Computed values

Zr5Si3 (Fmmm) | HSE | DOS near E_F (about ±0.4 eV) 0.700 states/eV per atom
Pd3Al (I4/mcm), V(Al)⁰ center, 32-atom cell | rev-vdW-DF2 | DOS near E_F (about ±0.4 eV) 0.665 states/eV per atom
Ti10PdSb5 (C2), V(Sb)⁰ center (next to 10 Ti), 32-atom cell | HSE | DOS near E_F (about ±0.4 eV) 0.630 states/eV per atom
NbRh (Pmma), Co substituting for Rh (site 2 of 2), 1 in 12 | r2SCAN+rVV10 | DOS near E_F (about ±0.4 eV) 0.870 states/eV per atom
Hf2ZrS4Te2 (P-3m1), neutral Te-on-S antisite (next to 3 Hf), 36-atom cell | r2SCAN+D3(BJ) | DOS near E_F (about ±0.4 eV) 0.213 states/eV per atom
VCuZn6 (P4/mmm) | r²SCAN | DOS near E_F (about ±0.4 eV) 0.395 states/eV per atom
Ta2CSeTe (P3m1) | HSE06+D3(BJ) | DOS near E_F (about ±0.4 eV) 0.174 states/eV per atom
Ru4IrNiAl4 (P4mm), Ni(Ir)⁰ center, 40-atom cell | HSE | DOS near E_F (about ±0.4 eV) 0.527 states/eV per atom